Simulation summary

compound; symmetry; system; method; remark; magnetic moment [μB/atom]
Ru2CoCu; R-3m; -; TM; doubtful; 0.3
PtFe3B2; Fmm2, No. 42; cell parameters taken from Fe3NiB2; HSE06 hybrid DFT; -; 1.3